Computed values

## CaAsP (C2), at a temperature of 300 K
DFT (r2SCAN) results
lattice thermal conductivity: 3.6 W/(m K)
isotopically pure lattice thermal conductivity: 3.6 W/(m K)
lattice thermal conductivity in 100 nm grains: 2.6 W/(m K)
lattice thermal diffusivity: 2.2 mm²/s
isochoric heat capacity: 1.67 MJ/(m³ K)
heat capacity weighted anharmonic linewidth percent of frequency: 1.7

## Ba2Sc2(B2O5)(BO3)2 (C2/c)
DFT (r2SCAN) results
rms displacement along one axis at 0 K (Ba): 0.039 Å
rms displacement along one axis at 0 K (Sc): 0.042 Å
rms displacement along one axis at 0 K (B): 0.053 Å
rms displacement along one axis at 0 K (O): 0.061 Å

## plumboselite (Pb3O2(SeO3)) (Cmc21)
r2SCAN+rVV10 and r2SCAN results
elastic constant (C44): 15.5 GPa
elastic constant (C55): 17.8 GPa
elastic constant (C66): 25.1 GPa

## NaCaAlF6·H2O (P21/c)
DFT (r2SCAN) results
isochoric specific heat at 298 K: 0.985 J/(g K)